Simulation summary

Zr₆RuO(100) surface in P1̄ / r²SCAN / electron work function 3.22 eV
Ba₄MnRh₄Cu(001) surface in P2/m / r2SCAN+rVV10 / electron work function 2.38 eV
Mg5Pt11Ge2 in P4/mmm, (115) surface / r²SCAN / electron work function 4.79 eV
MgIr₂Be₂(210) surface in P4/mbm / r²SCAN / electron work function 4.18 eV
RhSbTe in Pnma, (011) surface / r²SCAN / electron work function 4.86 eV
TaW2Mo in C2/m, (40-1) surface / r²SCAN / electron work function 4.71 eV
Sc2TaRe3 in R-3m, (0001) surface / r²SCAN / electron work function 2.74 eV
V₂Fe₃Co₄Pd₉(109) surface in P4/mmm / r²SCAN / electron work function 4.87 eV
SrRhAl₄(010) surface in Cmcm / r²SCAN / electron work function 3.90 eV
La₄YON₄(001) surface in C2/m / GGA-PBEsol / electron work function 2.51 eV
MgAuGa(112) surface in Pnma / r²SCAN / electron work function 4.13 eV
Sc2Co3Ga in R-3m, (01-12) surface / r²SCAN / electron work function 3.76 eV